Simulation summary

Crystal, Symmetry, Method, Shear modulus (Hill average) [GPa], Young's modulus (Hill average) [GPa], Poisson's ratio (Hill average), Longitudinal speed of sound in a polycrystal [km/s], Transverse speed of sound in a polycrystal [km/s], Elastic Debye temperature [K]
ZrTa3Sn2, Fmm2, PET-OMAD-S (machine-learned potential), 58.54, 155.3, 0.327, 4.325, 2.194, 270.5